Calculated properties

rhombohedral gallium aluminum oxide Ga<sub>9</sub>Al<sub>3</sub>O<sub>17</sub> [#160], (01-15) face
functional: r²SCAN
surface energy σ: 1.24 J m-2